Calculated properties

Within harmonic transition-state theory on r2SCAN+rVV10//rev-vdW-DF2, the elementary step Mo(OH)Cl4* + * → MoOCl4* + H* on Mo(111) (remark: the same calculation in rev-vdW-DF2 missed its lab check on barriers; only an estimate, as no saddle converged; a reactant or product has no intact minimum; further bonds break past the saddle) is found to have a log10 of the forward rate coefficient in s⁻¹ at 200 °C of -1.0, a log10 of the forward rate coefficient in s⁻¹ at 300 °C of 1.4 and a log10 of the forward rate coefficient in s⁻¹ at 400 °C of 3.1. c-[C(C(C)(CH2))CHCHC(CH2)CHCH]* + O* → c-[C(C(C)(CH))CHCHC(CH2)CHCH]* + OH* on Ru(0001) was studied in harmonic transition-state theory on rev-vdW-DF2 (remark: this method missed its lab check on barriers), where its lg(k_f/s⁻¹) at 200 °C, site-normalised, unit coverages equals -3.7, its lg(k_f/s⁻¹) at 300 °C, site-normalised, unit coverages equals -0.7, its lg(k_f/s⁻¹) at 400 °C, site-normalised, unit coverages equals 1.4 and its lg(k_rev/s⁻¹) at 300 °C, site-normalised, unit coverages equals 6.0.